DFT results

[PBE+D3] AsP2 (space group P2_1/m): average DOS within approximately ±0.4 eV of the Fermi level = 0.329 states/eV per atom
[revTPSS] Mo4VSi10 (space group I4/mmm): average DOS within approximately ±0.4 eV of the Fermi level = 0.201 states/eV per atom
[LDA] ScRh6C2Te2 (space group Pm): average DOS within approximately ±0.4 eV of the Fermi level = 0.552 states/eV per atom
[SCAN] Ti3C2Si (space group P63/mmc): average DOS within approximately ±0.4 eV of the Fermi level = 0.302 states/eV per atom
[PBE] Ni2FeMnP2 (space group Pmn2_1), +1% strain applied along the [100] axis: average DOS within approximately ±0.4 eV of the Fermi level = 0.701 states/eV per atom, spin polarization ratio near the Fermi energy = -47.51 %, largest local spin magnetic moment μ_spin = 2.115 μ_B, strain energy per atom = 0.639 meV/atom, tension-positive uniaxial stress = 1.768 GPa
[PBEsol] SnTlCd2Ti12 (space group P-6m2): average DOS within approximately ±0.4 eV of the Fermi level = 1.250 states/eV per atom
[WC] Mo3WHf2N6 (space group P3m1), external pressure of 6 GPa: average DOS within approximately ±0.4 eV of the Fermi level = 0.352 states/eV per atom
[PBEsol] Pd5Pt3Si8 (space group Pm), shear strain of +2.4% between the [001] and [010] directions: average DOS within approximately ±0.4 eV of the Fermi level = 0.255 states/eV per atom, strain energy per atom = 2.311 meV/atom, shear stress = 2.110 GPa
[PBEsol] FeTiO4 (space group C222), +1.5% strain applied along the [110] axis: average DOS within approximately ±0.4 eV of the Fermi level = 0.413 states/eV per atom, largest local spin magnetic moment μ_spin = 2.134 μ_B, strain energy per atom = 0.938 meV/atom, tension-positive uniaxial stress = 2.213 GPa
[LDA] W3NbS8 (space group Cm), -2% strain applied along the [010] axis: average DOS within approximately ±0.4 eV of the Fermi level = 0.314 states/eV per atom
[rev-vdW-DF2] Ge2InSbTe5 (space group P-3m1), (0001) biaxial strain, ε = +0.8%: average DOS within approximately ±0.4 eV of the Fermi level = 0.240 states/eV per atom, strain energy per atom = 0.857 meV/atom, mean biaxial stress (tension positive) = 0.578 GPa
[PBE] AuSn2 (space group Pbca), +0.75% biaxial strain in the (001) plane: average DOS within approximately ±0.4 eV of the Fermi level = 0.394 states/eV per atom, strain energy per atom = 0.862 meV/atom, mean biaxial stress (tension positive) = 0.768 GPa
[PBEsol] CrTiN2 (space group P3m1): average DOS within approximately ±0.4 eV of the Fermi level = 0.528 states/eV per atom, spin polarization ratio near the Fermi energy = 21.49 %, largest local spin magnetic moment μ_spin = 2.208 μ_B, total-energy difference E − E(ordered P-3m1) = -15.96 meV/atom
[rVV10] PbSi11 (space group P3m1) (remark: doubtful): average DOS within approximately ±0.4 eV of the Fermi level = 0.106 states/eV per atom
[PBEsol] Fe2GeSi (space group P-6m2): average DOS within approximately ±0.4 eV of the Fermi level = 0.788 states/eV per atom, spin polarization ratio near the Fermi energy = -58.66 %, largest local spin magnetic moment μ_spin = 1.185 μ_B
[PBE] Mo10Ge3Si3 (space group Fmm2), -2.4% strain applied along the [100] axis: average DOS within approximately ±0.4 eV of the Fermi level = 0.674 states/eV per atom, strain energy per atom = 8.818 meV/atom, tension-positive uniaxial stress = -7.983 GPa
[revPBE] SbB5N6 (space group Amm2): average DOS within approximately ±0.4 eV of the Fermi level = 0.193 states/eV per atom
[r2SCAN] GeSi11 (space group C222): average DOS within approximately ±0.4 eV of the Fermi level = 0.333 states/eV per atom
[PBE] Mo3TaS6Se2 (space group P3m1), -3% biaxial strain in the (0001) plane: average DOS within approximately ±0.4 eV of the Fermi level = 0.183 states/eV per atom
[r2SCAN] Ni2Pt2Co2RuMn (space group P4/mmm), (001) biaxial strain, ε = -2.4%: average DOS within approximately ±0.4 eV of the Fermi level = 0.742 states/eV per atom, spin polarization ratio near the Fermi energy = -13.65 %, largest local spin magnetic moment μ_spin = 3.666 μ_B, strain energy per atom = 12.43 meV/atom, mean biaxial stress (tension positive) = -6.781 GPa
[PBE] δ-TaN (space group Fm-3m): average DOS within approximately ±0.4 eV of the Fermi level = 0.411 states/eV per atom
[revPBE] Ni2FeMn (space group Pmmm), lattice fixed to that of MnFePt2: average DOS within approximately ±0.4 eV of the Fermi level = 0.918 states/eV per atom, largest local spin magnetic moment μ_spin = 3.571 μ_B
[PBE+D3(BJ)] ReMo2WS8 (space group P3m1), (0001) biaxial strain, ε = +1%: average DOS within approximately ±0.4 eV of the Fermi level = 0.264 states/eV per atom, spin polarization ratio near the Fermi energy = 15.75 %, largest local spin magnetic moment μ_spin = 0.343 μ_B, strain energy per atom = 1.576 meV/atom, mean biaxial stress (tension positive) = 1.983 GPa
[PBE] Si8C7Ge (space group Pm): average DOS within approximately ±0.4 eV of the Fermi level = 0.088 states/eV per atom